Task: estimate the PET-OMat-S (machine-learned potential) result for the (11-20) Al1 Au1 C2 Nb4 surface (P-6m2) (7.8 Å film).
Answer: surface energy 2.3 J/m²

Q: What does PET-MAD-S 1.6 (machine-learned potential) give for the (110) surface of Sc5Au4In (P4/mmm) (9.5 Å film)?
A: The surface energy is 1.2 J/m².

Task: estimate the PBEsol result for the (100) surface of ScNiSi3 (Cmmm) (7.6 Å film).
Answer: surface energy 1.7 J/m²

Q: What does MACE-MPA-0 (machine-learned potential) give for the (010) Al2 B2 Ga1 N5 surface (Imm2) (7.1 Å film)?
A: The surface energy is 2.4 J/m².

Q: What does r2SCAN give for the (101) Eu1 Fe2 Si2 surface (I4/mmm) (7.3 Å film) (remark: doubtful: it includes the strain energy of another functional's geometry)?
A: The surface energy is 1.5 J/m².

Task: estimate the HSE06 result for the (101) Ca1 Ga4 V2 surface (I4/mmm) (8.1 Å film) (remark: doubtful: it includes the strain energy of another functional's geometry).
Answer: surface energy 1.5 J/m²

Task: estimate the r2SCAN+SOC result for the (10-11) Ag6 Pt7 surface (R-3m) (9.0 Å film) (remark: doubtful: it includes the strain energy of another functional's geometry).
Answer: surface energy 1.4 J/m²

Q: What does PBEsol give for the (010) C1 Fe2 Sn2 Y2 surface (C2/m) (6.1 Å film)?
A: The surface energy is 1.8 J/m².

Q: What does HSE12s give for the (001) Cu2 La1 Ni1 surface (P-1) (18.0 Å film) (remark: doubtful: it includes the strain energy of another functional's geometry)?
A: The surface energy is 1.1 J/m².

Q: What does HSE06 give for the (010) Cu1 Nb1 Sn1 surface (Pnma) (7.8 Å film) (remark: doubtful: it includes the strain energy of another functional's geometry)?
A: The surface energy is 1.7 J/m².

Task: estimate the PBEsol result for the (11-20) Ba1 Cu1 O6 Te1 surface (P312) (7.7 Å film).
Answer: surface energy 0.9 J/m²

Task: estimate the r2SCAN result for the (110) C1 N1 Y4 surface (Imma) (10.0 Å film).
Answer: surface energy 1.0 J/m²

Q: What does rev-vdW-DF2 give for the (11-20) surface of PdAuIn (R-3m) (4.4 Å film) (remark: doubtful: it includes the strain energy of another functional's geometry)?
A: The surface energy is 0.9 J/m².

Q: What does PBEsol give for the (111) surface of CrRh3 (Pm-3m) (4.3 Å film)?
A: The surface energy is 2.5 J/m².

Q: What does PET-OMat-S (machine-learned potential) give for the (110) Ba1 Cu4 P2 surface (C2/m) (7.6 Å film)?
A: The surface energy is 0.8 J/m².

Task: estimate the MS2 result for the (11-20) surface of MgPbSSe (P-6m2) (9.9 Å film) (remark: doubtful: it includes the strain energy of another functional's geometry).
Answer: surface energy 0.5 J/m²

Task: estimate the r2SCAN result for the (100) Al5 Ba1 Zn2 surface (Immm) (8.5 Å film).
Answer: surface energy 0.7 J/m²

Task: estimate the PBEsol result for the (10-10) Au1 O2 Y1 surface (P6₃/mmc) (9.2 Å film).
Answer: surface energy 0.8 J/m²

Task: estimate the SOGGA result for the (110) surface of Zr5C2N3 (I4/mmm) (4.6 Å film) (remark: doubtful: it includes the strain energy of another functional's geometry).
Answer: surface energy 1.9 J/m²

Q: What does PET-OMat-S (machine-learned potential) give for the (11-20) surface of AlNbC2 (R-3m) (6.2 Å film)?
A: The surface energy is 2.3 J/m².

Task: estimate the PBEsol result for the (100) Mg1 Sn2 Y1 surface (I4/mmm) (4.5 Å film).
Answer: surface energy 0.8 J/m²

Task: estimate the PBEsol result for the (101) Ag1 Cu2 surface (I4/mmm) (10.6 Å film).
Answer: surface energy 1.5 J/m²

Task: estimate the PBEsol result for the (110) In1 Pd4 Pt2 surface (C2/m) (10.7 Å film).
Answer: surface energy 2.0 J/m²

Q: What does LDA give for the (001) surface of Mg2Y (I41/amd) (13.8 Å film) (remark: doubtful: it includes the strain energy of another functional's geometry)?
A: The surface energy is 1.0 J/m².